Simulation summary

compound  system  method  remark  segregation energy from substitutional solution in the CoSi bulk (negative when the solute is bound) [eV]
Cu substituting for Si at the B20 CoSi(001)/Ti-terminated TiN(111) coincidence interface  on the highest-compression Si site, 1 solute per 1.15 nm², 6:15 surface-cell ratio, 0° in-plane rotation, TiN under 1.5% and -2.4% strain  r2SCAN meta-GGA  not checked against measurements; an idealized interface, with no sites tried inside the TiN; r2SCAN probably overstates its magnetism; the host has moments that may be an artifact; the interface was relaxed in a higher electronic state  -0.06